{"formula": "model SiOCH: methylated a-SiO2, 2.8 Si-CH3 nm⁻², 1.4 OH nm⁻²", "case": "reaction O-H* + Si3H8 → O-SiH(SiH3)2* + H2, 1.45 nm² cell, gas at 10 Pa", "xc": "transition-state theory on optB88-vdW//r2SCAN+rVV10", "remark": "r2SCAN+rVV10 missed its lab check on sticking probabilities; one patch of a glass that a learned potential made; the slab may have a lower form", "log10 of the net rate per site in s⁻¹, ignoring competing reactions (150 °C)": -11.3, "log10 of the net rate per site in s⁻¹, ignoring competing reactions (250 °C)": -9.2, "log10 of the net rate per site in s⁻¹, ignoring competing reactions (350 °C)": -7.8, "log10 of the net rate per site in s⁻¹, ignoring competing reactions (450 °C)": -6.8}
{"formula": "clean Mo(110)", "case": "reaction GaMe3 → GaMe2* + Me* (GaMe3 = trimethylgallium) at a full inhibitor layer of aniline (bound by aniline → C6H6N* + ½ H2; 2.6 per nm²), 1.54 nm² cell, gas at 10 Pa", "xc": "transition-state theory on rev-vdW-DF2//r2SCAN+rVV10", "remark": "not checked against measurements; an unconfirmed saddle; its electronic state is in doubt; the inhibitors move aside, over an unknown barrier; the product can fall back, so it assumes a further step that takes 1 s; with estimated vibrations", "log10 of the net rate per site in s⁻¹, ignoring competing reactions (150 °C)": -20.9, "log10 of the net rate per site in s⁻¹, ignoring competing reactions (250 °C)": -19.6, "log10 of the net rate per site in s⁻¹, ignoring competing reactions (350 °C)": -18.7}
{"formula": "amorphous Si3N4 slab terminated by F (4.3 per nm²) and NH (4.3 per nm²)", "case": "reaction aniline → NHPh* + H* (by N-H scission, opening one of the surface's Si-N bonds), 1.16 nm² cell, gas at 10 Pa", "xc": "transition-state theory on ωB97M-V//r2SCAN+rVV10", "remark": "r2SCAN+rVV10 missed its lab check on sticking probabilities; its edge-sharing tetrahedra may be unusually reactive; one patch of a glass that a learned potential made; the product can fall back, so it assumes a further step that takes 1 s; the slab has a lower form", "log10 of the net rate per site in s⁻¹, ignoring competing reactions (150 °C)": -4.7, "log10 of the net rate per site in s⁻¹, ignoring competing reactions (250 °C)": -4.1, "log10 of the net rate per site in s⁻¹, ignoring competing reactions (350 °C)": -4.2, "log10 of the net rate per site in s⁻¹, ignoring competing reactions (450 °C)": -5.4}
{"formula": "amorphous Al2O3 with 7.2 OH per nm²", "case": "reaction Mo(MeCp)(CO)2(NO) → Mo(MeCp)(CO)(NO)* + CO (Mo(MeCp)(CO)2(NO) = dicarbonyl(methylcyclopentadienyl)(nitrosyl)molybdenum) at a full inhibitor layer of aniline (bound by aniline + OH* → C6H6N* + H2O; 4.5 per nm²), 1.11 nm² cell, gas at 10 Pa", "xc": "transition-state theory on ωB97M-V//r2SCAN+rVV10", "remark": "not checked against measurements; a structure isn't fully relaxed; a surface atom is drawn up, over an unknown barrier; from a constrained structure, not a true saddle; one patch of a glass that a learned potential made; the final products' energy is unknown; the slab has a lower form; with estimated vibrations", "log10 of the net rate per site in s⁻¹, ignoring competing reactions (150 °C)": -70.2, "log10 of the net rate per site in s⁻¹, ignoring competing reactions (250 °C)": -57.3, "log10 of the net rate per site in s⁻¹, ignoring competing reactions (350 °C)": -48.5}
{"formula": "clean Cu(111)", "case": "reaction HfCl4 → HfCl3* + Cl* at a full inhibitor layer of ethanol (bound by EtOH → C2H5O* + ½ H2; 4.7 per nm²), 1.48 nm² cell, gas at 10 Pa", "xc": "transition-state theory on optB88-vdW//r2SCAN+rVV10", "remark": "not checked against measurements; from a constrained structure, not a true saddle; includes a rearrangement of the surface; the inhibitors move aside, over an unknown barrier; the top may be a constrained point on the way into the layer; with estimated vibrations", "log10 of the net rate per site in s⁻¹, ignoring competing reactions (150 °C)": 0.0, "log10 of the net rate per site in s⁻¹, ignoring competing reactions (250 °C)": 0.2, "log10 of the net rate per site in s⁻¹, ignoring competing reactions (350 °C)": 0.5}
{"formula": "clean TiN(100) surface", "case": "reaction TiCl4 → TiCl3* + Cl* at a full inhibitor layer of butanethiol (bound by BuSH → C4H9S* + ½ H2; 5.6 per nm²), 1.78 nm² cell, gas at 10 Pa", "xc": "transition-state theory on optB88-vdW//r2SCAN+rVV10", "remark": "not checked against measurements; from a constrained structure, not a true saddle; other bonds change too; the inhibitors move aside, over an unknown barrier; the product can fall back, so it assumes a further step that takes 1 s; the reference layer relaxed to a lower form; the top may be a constrained point on the way into the layer; with estimated vibrations", "log10 of the net rate per site in s⁻¹, ignoring competing reactions (150 °C)": -28.1, "log10 of the net rate per site in s⁻¹, ignoring competing reactions (250 °C)": -23.2, "log10 of the net rate per site in s⁻¹, ignoring competing reactions (350 °C)": -21.4}
{"formula": "clean C54-TiSi2(001)", "case": "reaction [C2H3O2]* + Ru(tmm)(CO)3 → [C2H3O2]Ru(tmm)(CO)2* + CO (Ru(tmm)(CO)3 = tricarbonyl(trimethylenemethane)ruthenium) at a full inhibitor layer of acetic acid (bound by AcOH → C2H3O2* + H*; 3.2 per nm²), 1.57 nm² cell, gas at 10 Pa", "xc": "transition-state theory on optB88-vdW//r2SCAN+rVV10", "remark": "not checked against measurements; the slab has a lower form; with estimated vibrations", "log10 of the net rate per site in s⁻¹, ignoring competing reactions (150 °C)": -13.4, "log10 of the net rate per site in s⁻¹, ignoring competing reactions (250 °C)": -11.3, "log10 of the net rate per site in s⁻¹, ignoring competing reactions (350 °C)": -9.8}
{"formula": "amorphous HfO2 with 6.7 OH/nm²", "case": "reaction HfCl4 → HfCl3* + Cl* at a full inhibitor layer of bis(dimethylamino)dimethylsilane (bound by SiMe2(NMe2)2 + H* → SiC4H12N* + C2H7N; 1.7 per nm²), 1.19 nm² cell, gas at 10 Pa", "xc": "transition-state theory on rev-vdW-DF2//r2SCAN+rVV10", "remark": "not checked against measurements; includes a rearrangement of the surface; one patch of a glass that a learned potential made; the product can fall back, so it assumes a further step that takes 1 s; with estimated vibrations", "log10 of the net rate per site in s⁻¹, ignoring competing reactions (150 °C)": -11.5, "log10 of the net rate per site in s⁻¹, ignoring competing reactions (250 °C)": -9.1, "log10 of the net rate per site in s⁻¹, ignoring competing reactions (350 °C)": -7.7}
{"formula": "bare Si0.5Ge0.5(100) in the p(2×2) buckled-dimer reconstruction", "case": "reaction GeCl4 → GeCl3* + Cl*, 1.22 nm² cell, gas at 10 Pa", "xc": "transition-state theory on r2SCAN+rVV10", "remark": "this method missed its lab check on sticking probabilities; a lower path may exist; one random arrangement of the alloy", "log10 of the net rate per site in s⁻¹, ignoring competing reactions (150 °C)": 3.2, "log10 of the net rate per site in s⁻¹, ignoring competing reactions (250 °C)": 2.7, "log10 of the net rate per site in s⁻¹, ignoring competing reactions (350 °C)": 2.4, "log10 of the net rate per site in s⁻¹, ignoring competing reactions (450 °C)": 2.2}
{"formula": "clean Pt(111)", "case": "reaction [C5H6O2]H* + MoO2Cl2 → [C5H6O2]MoOCl2(OH)* at a full inhibitor layer of acetylacetone (enol) (bound by Hacac → C5H7O2* + ½ H2; 2.4 per nm²), 1.67 nm² cell, gas at 10 Pa", "xc": "transition-state theory on rev-vdW-DF2//r2SCAN+rVV10", "remark": "not checked against measurements; the product can fall back, so it assumes a further step that takes 1 s; with estimated vibrations", "log10 of the net rate per site in s⁻¹, ignoring competing reactions (250 °C)": -7.4, "log10 of the net rate per site in s⁻¹, ignoring competing reactions (400 °C)": -8.7, "log10 of the net rate per site in s⁻¹, ignoring competing reactions (550 °C)": -9.4}
{"formula": "bare W(110)", "case": "reaction HfCp(NMe2)3 → C11H22HfN3* + H* (by C-H scission; HfCp(NMe2)3 = (cyclopentadienyl)tris(dimethylamido)hafnium) at a full inhibitor layer of benzotriazole (bound by benzotriazole → C6H5N3*; 2.0 per nm²), 1.48 nm² cell, gas at 10 Pa", "xc": "transition-state theory on r2SCAN+rVV10", "remark": "not checked against measurements; a product has no bond to the surface, and might desorb; an unconfirmed saddle; assumes that the H is carried off; with estimated vibrations", "log10 of the net rate per site in s⁻¹, ignoring competing reactions (150 °C)": -4.9, "log10 of the net rate per site in s⁻¹, ignoring competing reactions (250 °C)": -5.4, "log10 of the net rate per site in s⁻¹, ignoring competing reactions (350 °C)": -5.6}
{"formula": "amorphous Ta2O5 with 4.7 OH per nm²", "case": "reaction [C2H3O2]* + Ru(tmm)(CO)3 → [C2H3O2]Ru(tmm)(CO)2* + CO (Ru(tmm)(CO)3 = tricarbonyl(trimethylenemethane)ruthenium) at a full inhibitor layer of acetic acid (bound by AcOH + OH* → C2H3O2* + H2O; 3.9 per nm²), 1.27 nm² cell, gas at 10 Pa", "xc": "transition-state theory on ωB97M-V//r2SCAN+rVV10", "remark": "not checked against measurements; from a constrained structure, not a true saddle; one patch of a glass that a learned potential made; the slab has a lower form; with estimated vibrations", "log10 of the net rate per site in s⁻¹, ignoring competing reactions (150 °C)": -13.6, "log10 of the net rate per site in s⁻¹, ignoring competing reactions (250 °C)": -11.1, "log10 of the net rate per site in s⁻¹, ignoring competing reactions (350 °C)": -9.4}
{"formula": "hydroxylated monoclinic ZrO2(-111) facet bearing 4.5 bridging OH groups per square nanometer", "case": "reaction O-H* + SiMe3(NMe2) → O-SiMe3* + HNMe2 (SiMe3(NMe2) = (dimethylamino)trimethylsilane), 1.33 nm² cell, gas at 10 Pa", "xc": "transition-state theory on rev-vdW-DF2//r2SCAN+rVV10", "remark": "this method missed its lab check on sticking probabilities; includes a rearrangement of the surface", "log10 of the net rate per site in s⁻¹, ignoring competing reactions (150 °C)": -2.7, "log10 of the net rate per site in s⁻¹, ignoring competing reactions (250 °C)": -2.7, "log10 of the net rate per site in s⁻¹, ignoring competing reactions (350 °C)": -2.7, "log10 of the net rate per site in s⁻¹, ignoring competing reactions (450 °C)": -2.7}
{"formula": "model of the native oxide film on cobalt, wurtzite CoO(0001) with bridging OH at a surface density of 5.7 nm⁻²", "case": "reaction Ru(EtCp)2 → C14H17Ru* + H* (by C-H scission, and then H2O leaves to the gas; Ru(EtCp)2 = bis(ethylcyclopentadienyl)ruthenium) at a full inhibitor layer of acetic acid (bound by AcOH + OH* → C2H3O2* + H2O; 5.7 per nm²), less one molecule per cell,, 1.40 nm² cell, gas at 10 Pa", "xc": "transition-state theory on r2SCAN+rVV10", "remark": "not checked against measurements; with estimated vibrations", "log10 of the net rate per site in s⁻¹, ignoring competing reactions (150 °C)": -19.7, "log10 of the net rate per site in s⁻¹, ignoring competing reactions (250 °C)": -15.4, "log10 of the net rate per site in s⁻¹, ignoring competing reactions (350 °C)": -12.5}
{"formula": "clean Co(0001)", "case": "reaction Ru(tmm)(CO)3 → C7H5O3Ru* + H* (by C-H scission; Ru(tmm)(CO)3 = tricarbonyl(trimethylenemethane)ruthenium) at a full inhibitor layer of ethanol (bound by EtOH → C2H5O* + ½ H2; 5.4 per nm²), less one molecule per cell,, 1.47 nm² cell, gas at 10 Pa", "xc": "transition-state theory on r2SCAN+rVV10", "remark": "not checked against measurements; assumes that the H is carried off; from a constrained structure, not a true saddle; the inhibitors move aside, over an unknown barrier; the reference layer relaxed to a lower form; the top may be a constrained point on the way into the layer; with estimated vibrations", "log10 of the net rate per site in s⁻¹, ignoring competing reactions (150 °C)": -7.9, "log10 of the net rate per site in s⁻¹, ignoring competing reactions (250 °C)": -6.8, "log10 of the net rate per site in s⁻¹, ignoring competing reactions (350 °C)": -6.0}
{"formula": "clean Ru(0001)", "case": "reaction TiI4 → TiI3* + I*, 1.01 nm² cell, gas at 10 Pa", "xc": "transition-state theory on optB88-vdW//r2SCAN+rVV10", "remark": "r2SCAN+rVV10 missed its lab check on sticking probabilities; a lower path may exist; other bonds change too", "log10 of the net rate per site in s⁻¹, ignoring competing reactions (150 °C)": 4.0, "log10 of the net rate per site in s⁻¹, ignoring competing reactions (250 °C)": 4.0, "log10 of the net rate per site in s⁻¹, ignoring competing reactions (350 °C)": 4.0, "log10 of the net rate per site in s⁻¹, ignoring competing reactions (450 °C)": 3.9}
{"formula": "amorphous TiO2 with 4.1 OH/nm²", "case": "reaction MoCl5 → MoCl4* + Cl* at a full inhibitor layer of acetic acid (bound by AcOH + OH* → C2H3O2* + H2O; 4.1 per nm²), 1.46 nm² cell, gas at 10 Pa", "xc": "transition-state theory on r2SCAN+rVV10", "remark": "not checked against measurements; one patch of a glass that a learned potential made; the product can fall back, so it assumes a further step that takes 1 s; with estimated vibrations", "log10 of the net rate per site in s⁻¹, ignoring competing reactions (250 °C)": -8.0, "log10 of the net rate per site in s⁻¹, ignoring competing reactions (400 °C)": -9.4, "log10 of the net rate per site in s⁻¹, ignoring competing reactions (550 °C)": -10.2}